Simulation summary

r²SCAN predicts that Mg2ZnCdTe4 (space group Pm) (+1.2% equibiaxial strain in (001)) has a lattice parameter along the a axis of 7.509 Å, a unit-cell edge length b of 4.565 Å, a unit cell dimension c of 7.758 Å, a ρ_calc of 4.601 g/cm^3, a mean distance to the closest neighbouring atom of 2.744 Å and a minimum distance from Cd to its nearest neighbors of 2.832 Å.